When 72.6SiO2–27.4B2O3 glass (mol%) is calculated with r²SCAN (remark: a learned potential made the glass), the static dielectric constant is 3.62.
We ran r²SCAN on amorphous Al63Y20Hf17 oxide (remark: a learned potential made the glass) and found that its static dielectric constant is 12.2.
When La0.51Al0.33Hf0.16O0.678N0.601 glass is calculated with r²SCAN (remark: a learned potential made the glass), the static dielectric constant is 22.3.
When Al0.55Hf0.24Si0.21O1.089N0.424 glass is calculated with r2SCAN with HSE06's shift (remark: a learned potential made the glass), the calculated Tauc gap is 4.46 eV and the refractive index at 633 nm is 1.894.
We ran r2SCAN+rVV10 on amorphous Ta36Zr33Hf31 oxide (remark: a learned potential made the glass) and found that its density is 7.617 g/cm³, its Young's modulus is 127 GPa, its mean coordination of the cations is 6.28, its mean bond length is 2.070 Å and its formation energy is -3.44 eV/atom.
We ran r²SCAN on 52.2SnO2–21.7GeO2–8.7In2O3–17.4ZnO glass (mol%) (remark: a learned potential made the glass) and found that its static dielectric constant is 13.2.
When Sb32Ge25S30Te13 glass is calculated with r2SCAN+rVV10 (remark: a learned potential made the glass), the density is 4.865 g/cm³, the Young's modulus is 30.2 GPa, the mean coordination is 2.88, the mean bond length is 2.592 Å and the formation energy is -0.0623 eV/atom.
We ran r2SCAN with HSE06's shift on 76.7SnO2–11.4SiO2–8.3WO3–3.6In2O3 glass (mol%) (remark: a learned potential made the glass) and found that its calculated Tauc gap is 3.02 eV and its refractive index at 633 nm is 2.002.